Within PBEsol, AlB$_{2}$N$_{3}$ [I$\bar{4}$m2] is found to have a calculated direct band gap of 3.432 eV. KPtO$_{6}$I [P312] (biaxially strained by -0.75% in the (11$\bar{2}$0) plane) was studied in r²SCAN+D3(BJ), where its calculated direct band gap equals 2.662 eV. ordered ZnS$_{0.5}$Te$_{0.5}$ [P3m1] was studied in HSE06, where its calculated direct band gap equals 1.232 eV. Within LDA, ordered Si$_{0.5}$Ge$_{0.5}$ [P3m1] (P = 1.5 GPa) is found to have a calculated direct band gap of 0.905 eV. Rb2I2BrCl [Cm] (+3.38% shear strain between [001] and [010]) was studied in LDA, where its calculated direct band gap equals 1.786 eV. Ga$_{2}$SSe$_{2}$ [Cm] was studied in HSE06, where its calculated direct band gap equals 1.757 eV. Li$_{2}$InI$_{3}$ [P$\bar{4}$m2] (P = 4 GPa) was studied in BEEF-vdW, where its calculated direct band gap equals 2.961 eV. delafossite LaCuO$_{2}$ [R$\bar{3}$m] was studied in revPBE0, where its calculated direct band gap equals 4.790 eV. Si$_{3}$CO$_{8}$ [C2] was studied in HSE06, where its calculated direct band gap equals 7.957 eV. Within LDA, Sc$_{2}$Hf$_{2}$O$_{7}$ [C2/m] is found to have a calculated direct band gap of 4.490 eV. Within HSE06, RbNaLi$_{2}$Se$_{2}$ [P4mm] is found to have a calculated direct band gap of 2.904 eV. Within HSEsol, K2AsBr5 [No. 5] (with the lattice vectors of K2SbBr5) is found to have a calculated direct band gap of 3.002 eV. NaRbSeO$_{4}$ [I$\bar{4}$] was studied in HSE06, where its calculated direct band gap equals 5.782 eV. Within r²SCAN+D3(BJ), YCd2SbO6 [R3] is found to have a calculated direct band gap of 2.558 eV. Cu$_{3}$In$_{3}$SiSe$_{8}$ [P$\bar{4}$] was studied in GW (G0W0 from r²SCAN), where its calculated direct band gap equals 0.925 eV. SrCd$_{2}$O$_{3}$ [Immm] (keeping the SrZn$_{2}$O$_{3}$ lattice) was studied in DD-RSH-CAM, where its calculated direct band gap equals 3.787 eV. NaLi$_{2}$Sb [R3m] was studied in LDA, where its calculated direct band gap equals 0.529 eV. CsRbV2N4 [F-43m] (-2% uniaxial strain along [110]) was studied in DD-RSH-CAM, where its calculated direct band gap equals 1.361 eV. Mg$_{5}$ZnO$_{6}$ [P$\bar{3}$m1] (P = 20 GPa) was studied in PBEsol, where its calculated direct band gap equals 4.154 eV. Within WC, Mg2Hg2SSe3 [P3m1] (-3% biaxial strain in the (10-10) plane, other dimensions held) (remark: doubtful: the gap is so narrow that the bands may be crossed or inverted) is found to have a calculated direct band gap of 0.078 eV. Ag$_{2}$CuVTe$_{4}$ [P$\bar{4}$2m] was studied in B1WC, where its calculated direct band gap equals 1.530 eV. Within evGW0@r²SCAN, GaGeIO$_{6}$ [P312] (keeping the GaPbIO$_{6}$ lattice) is found to have a calculated direct band gap of 4.094 eV. SrScCuTe3 [P21/m] was studied in PBEsol (remark: doubtful: the gap is so narrow that the bands may be crossed or inverted), where its calculated direct band gap equals 0.105 eV. Within HSE06, AlB$_{3}$P$_{2}$Sb$_{2}$ [Cmm2] (P = 12 GPa) (remark: doubtful) is found to have a calculated direct band gap of 0.353 eV.